compound  system  theory  remark  result
H2O2(a) → OOH(a) + H(a) on the Mo(110) surface with a preadsorbed oxygen density of 10.7 atoms/nm²  slab area 1.12 × 10⁻¹⁴ cm² per cell  r2SCAN+rVV10//rev-vdW-DF2  the same calculation in rev-vdW-DF2 missed its lab check on clean surfaces' barriers; an adsorbed state may be short-lived; the layer has a lower arrangement that the search missed; only an estimate, as no saddle converged  activation barrier from the adsorbed reactant 0.93 eV
reaction Ni(CH2CHCH)(Cp)* → Ni(Cp)* + CH2CHCH* on Al-terminated NiAl(100)  -  r2SCAN+rVV10//rev-vdW-DF2  the same calculation in rev-vdW-DF2 missed its lab check; an earlier saddle may be higher  activation barrier from the adsorbed reactant 0.24 eV
Ir(hfac)(CO)2* → Ir(CF3C(O)CC(CF3)O)(CO)2* + H* on Ir(211) + 7.7 CO/nm²  1.82 nm² cell, hfac: hexafluoroacetylacetonate  rev-vdW-DF2  this method missed its lab check on clean surfaces' barriers; it may split as it lands  activation barrier from the adsorbed reactant 1.50 eV
reaction Ru(CH2CHCHCH2)(PhEt)* → Ru(PhEt)* + CH2CHCHCH2* on Ru(0001)  PhEt: ethylbenzene  RPBE//rev-vdW-DF2  a bond is so stretched that an adsorbate may be little more than its pieces; DFT didn't follow the whole path  activation barrier from the adsorbed reactant 1.20 eV
the reaction O2* → 2 O* on Rh(111) precovered with 3.0 PF3 per nm²  1.01 nm² cell  r2SCAN+rVV10//rev-vdW-DF2  the same calculation in rev-vdW-DF2 missed its lab check on clean surfaces' barriers; the slab's lower magnetic state isn't used  activation barrier from the adsorbed reactant 0.16 eV; reverse activation barrier from the separately adsorbed products 2.96 eV; energy of the transition state less that on the clean surface, both relative to the gas 0.00 eV
SiCl-elimination step cyclo[CH(SiCl)CHCHCHCH]* → (Cp)* + SiCl* on a Mo/Si-terminated tetragonal MoSi2(110) slab  -  optB88-vdW//rev-vdW-DF2  the same calculation in rev-vdW-DF2 missed its lab check  activation barrier from the adsorbed reactant 0.79 eV
the reaction dmbd* → CH3C(CH)C(CH2)CH3* + H* on Al/Ru-terminated RuAl(110)  dmbd: 2,3-dimethylbutadiene  optB88-vdW//rev-vdW-DF2  the same calculation in rev-vdW-DF2 missed its lab check  activation barrier from the adsorbed reactant 0.60 eV; energy of the transition state relative to the gas-phase reactant -1.57 eV
reaction Ti(CH3)Cp2* → TiCp2* + CH3* on Si/Ti-terminated Ti5Si3(0001)  -  r2SCAN+rVV10//rev-vdW-DF2  the same calculation in rev-vdW-DF2 missed its lab check; run without spin, with rev-vdW-DF2's change with spin added; the program warned about an electronic state; an adsorbate's ring lies on the surface, and has nearly left its metal  activation barrier from the adsorbed reactant 0.71 eV
the reaction Ni(CH3CH(CH3)NCHCHNC(CH3)CH3)(iPr-dad)* → Ni(iPr-dad)* + CH3CH(CH3)NCHCHNC(CH3)CH3* on Ni(111)  iPr-dad: 1,4-diisopropyl-1,4-diazabutadiene  RPBE//rev-vdW-DF2  close to its periodic image, so may depend on the cell's size; the saddle has no imaginary mode on a rigid slab  activation barrier from the adsorbed reactant 1.00 eV
reaction Ni(dmap)2* → Ni(dmap)* + dmap* on Ni/Si-terminated NiSi(111) precovered with 5.2 Cl per nm²  1.54 nm² cell, dmap: 1-dimethylamino-2-propoxide  r2SCAN+rVV10//rev-vdW-DF2  the same calculation in rev-vdW-DF2 missed its lab check on clean surfaces' barriers; the layer rearranges into a higher form than its reference, and a lower one may exist; the search may have missed a lower arrangement of the layer; a lower path may have been missed  activation barrier from the adsorbed reactant 0.49 eV; energy of the transition state relative to the gas-phase reactant -2.43 eV
bond cleavage in CH2CH* yielding CH2* and CH* on the Sc/Si-terminated (010) facet of ScSi (axes chosen so that c < a < b)  -  r2SCAN+rVV10//rev-vdW-DF2  the same calculation in rev-vdW-DF2 missed its lab check  activation barrier from the adsorbed reactant 1.69 eV